Computed values

transition-state theory on optB88-vdW//r2SCAN+rVV10 predicts that Hf(NO3)4 adsorbed on a full inhibitor layer of aniline (bound by aniline → C6H6N* + ½ H2; 5.4 per nm²), less one molecule per cell, on clean copper (111) surface (1.48 nm² cell, gas at 10 Pa) (remark: not checked against measurements; with estimated vibrations) has a log10 of the equilibrium fractional coverage by the intact molecule, ignoring reactions (250 °C) of -8.4.

r2SCAN+rVV10 predicts that barium-doped tetragonal HfO2 (space group P42/nmc) with Ba on 6.25% of its cation sites and compensating vacancies on 3.12% of its O sites (clamped to the polar phase's (001) plane at +2% biaxial strain, in its own lowest orientation, one quasi-random Hf30Ba2O62 cell) (remark: not checked against measurements; the tetragonal cell is distorted, and is tetragonal only on average) has a mean optical permittivity of 4.62.